Relaxed structures from a DFT study of an O vacancy near the interface of HfO2 on Ge(001)

They can include metastable forms and reference structures, such as a clean host or a free molecule. Learned potentials proposed many of the starting structures, and made any amorphous part.

A reaction's end (Ge88H5Hf37O85, charge +1), relaxed in r2SCAN:
215
Lattice="11.3521 0 0 0 11.3521 0 -0.0988 -0.4446 27.7928" pbc="T T T"
Ge 0.303 2.477 0.471
Ge 8.121 5.537 0.541
Ge 5.831 7.963 0.518
Ge 11.082 8.771 0.463
Ge 2.644 0.102 0.562
Ge 5.055 3.292 0.582
Ge 3.246 5.095 0.623
Ge 8.761 11.281 0.698
Ge 9.79 7.042 1.678
Ge 7.04 9.806 1.714
Ge 4.181 1.429 1.887
Ge 1.422 4.133 1.904
Ge 1.282 9.949 1.939
Ge 6.873 4.107 2.009
Ge 4.177 6.921 1.965
Ge 10.06 1.407 2.062
Ge 11.254 5.633 3.141
Ge 8.451 8.438 3.237
Ge 2.746 8.461 3.247
Ge 5.627 11.268 3.171
Ge 8.454 2.777 3.319
Ge 2.746 2.711 3.404
Ge 5.613 5.616 3.457
Ge -0.01 11.284 3.504
Ge 1.319 7.011 4.632
Ge 7.039 1.298 4.664
Ge 9.868 4.258 4.68
Ge 9.835 9.828 4.742
Ge 4.202 9.886 4.657
Ge 4.169 4.159 4.776
Ge 7.057 7.075 4.754
Ge 1.39 1.359 4.879
Ge 8.432 -0.069 6.117
Ge 5.635 2.733 6.112
Ge 11.264 2.825 6.147
Ge 2.732 5.614 6.092
Ge 11.284 8.408 6.105
Ge 5.608 8.488 6.12
Ge 2.831 -0.087 6.191
Ge 8.472 5.655 6.15
Ge 9.846 1.366 7.531
Ge 7.037 4.189 7.519
Ge 4.155 7.039 7.489
Ge 1.351 9.825 7.527
Ge 7.029 9.905 7.543
Ge 4.246 1.357 7.589
Ge 1.342 4.236 7.553
Ge 9.886 7.05 7.592
Ge 11.275 -0.087 8.914
Ge 2.769 2.796 8.934
Ge 5.573 5.618 8.893
Ge 5.653 -0.063 8.999
Ge 8.467 2.807 8.955
Ge 11.306 5.636 8.996
Ge 2.752 8.414 8.951
Ge 8.475 8.536 8.957
Ge 7.001 7.092 10.24
Ge 1.342 1.329 10.296
Ge 4.179 9.84 10.325
Ge 7.089 1.373 10.378
Ge 4.144 4.245 10.366
Ge 9.913 4.199 10.387
Ge 1.33 7.068 10.445
Ge 9.901 9.919 10.465
Ge 8.462 5.756 11.612
Ge 2.733 -0.109 11.69
Ge 5.601 2.795 11.678
Ge 5.587 8.429 11.724
Ge -0.027 2.696 11.774
Ge 8.557 0.069 11.891
Ge 2.69 5.61 11.855
Ge -0.041 8.496 11.937
Ge 7.214 4.135 12.886
Ge 4.135 1.348 13.016
Ge 7.017 9.937 13.064
Ge 4.148 7.043 13.212
Ge 1.23 4.178 13.252
Ge 9.866 6.992 13.258
Ge 9.93 1.509 13.45
Ge 1.411 9.978 13.357
Ge 5.891 5.677 14.157
Ge 5.455 -0.133 14.393
Ge 10.602 4.995 14.446
Ge 2.728 2.65 14.489
Ge 8.225 8.389 14.488
Ge 8.738 3.314 14.616
O 6.867 7.179 14.668
Ge 3.117 8.762 14.666
Ge 0.262 0.239 14.92
O 4.301 10.082 15.253
H 6.223 0.563 15.534
O 4.004 3.206 15.526
O 1.68 1.407 15.557
H 11.167 5.385 15.795
O 5.852 5.257 15.89
O 8.107 8.769 16.247
O 2.649 8.428 16.324
O 11.073 10.901 16.444
O 3.105 5.696 16.465
O 8.627 5.87 16.666
Hf 6.688 7.009 16.791
O 9.65 2.792 16.945
O 0.046 7.841 17.054
O 5.131 8.104 17.081
Hf 4.342 4.377 17.174
O 6.206 2.987 17.327
Hf 8.054 3.916 17.319
O 4.354 0.595 17.363
O 8.107 0.441 17.53
Hf 1.843 6.838 17.508
Hf 4.145 9.771 17.5
Hf 2.41 1.18 17.575
O 2.14 10.571 17.632
O 2.676 3.187 17.796
O 0.273 5.481 17.84
Hf 6.277 1.078 17.995
Hf 0.271 9.642 18.055
Hf 8.226 9.781 18.144
Hf 9.903 6.663 18.194
O 6.137 10.246 18.203
O 5.757 5.659 18.311
Hf 9.845 1.601 18.514
O 7.677 7.641 18.513
O 0.74 1.563 18.77
Hf 1.121 3.944 18.866
O 8.422 5.181 18.932
O 9.918 8.581 18.866
O 9.948 10.892 18.89
O 1.826 8.259 18.979
O 2.544 5.559 19.073
O 8.188 2.623 19.159
O 10.601 3.455 19.284
O 3.949 9.931 19.583
H 3.375 0.105 19.766
Hf 6.781 6.376 19.842
O 5.816 0.891 19.905
O 2.993 1.02 19.876
O 4.485 3.645 19.968
O 0.766 10.324 20.041
O 7.772 10.115 20.137
O 10.45 6.113 20.254
Hf 9.134 4.04 20.504
O 5.94 8.093 20.482
Hf 5.788 10.158 20.614
O 10.275 1.249 20.793
O 1.687 3.779 20.791
Hf 3.455 5.178 20.833
Hf 2.455 8.989 20.796
Hf 0.986 0.719 20.898
Hf 9.535 10.468 21.026
Hf 4.651 2.056 21.077
O 7.928 5.522 21.305
O 3.305 7.184 21.299
O 5.4 5.69 21.441
O 10.513 3.763 21.996
Hf 10.747 6.924 22.004
O 9.457 8.57 21.956
O 4.187 9.475 22.041
O 8.07 3.044 22.053
O 0.893 8.307 22.104
O 2.089 10.775 22.06
O 5.419 0.33 22.273
O 8.373 0.19 22.381
O 3.15 1.832 22.426
Hf 5.109 7.665 22.362
O 10.984 10.98 22.441
O 5.355 3.169 22.714
Hf 1.013 3.868 22.711
Hf 6.838 4.555 22.727
O 6.722 9.229 22.699
Hf 9.656 1.876 22.804
O 3.044 4.604 22.757
Hf 3.64 -0.059 23.35
O 0.451 1.921 23.283
O 0.655 5.77 23.284
O 9.425 6.389 23.423
O 6.709 6.706 23.366
Hf 0.664 9.724 23.574
Hf 8.272 8.17 23.693
Hf 6.793 -0.213 23.794
Hf 3.808 3.309 24.096
O 4.563 7.472 24.316
O 2.506 9.944 24.34
O 9.504 3.393 24.457
O 10.351 8.937 24.485
O 9.519 0.922 24.657
O 1.733 3.678 24.737
O 7.256 4.632 24.681
O 5.019 10.46 24.651
O 6.943 1.539 24.836
O 3.062 1.417 24.902
O 7.993 9.878 24.886
O 4.708 4.721 25.124
O 0.359 -0.267 25.218
Hf 9.227 5.366 25.154
Hf 1.066 1.637 25.265
Hf 1.42 5.805 25.344
Hf 5.991 6.291 25.333
O 8.031 7.038 25.506
O 2.063 7.648 25.479
Hf 3.676 8.876 25.567
Hf 9.77 10.518 25.627
Hf 8.479 2.273 25.795
O 10.969 5.769 26.013
O 10.971 2.347 26.619
O 5.168 7.813 26.672
O 8.582 4.132 26.936
O 2.436 5.203 26.939
H 0.308 7.964 26.945
O 8.566 0.482 27.003
H 5.461 2.438 26.98
O 3.306 9.963 27.208
O 1.529 0.962 27.516
O 6.642 6.059 27.604
O 9.859 9.69 27.603
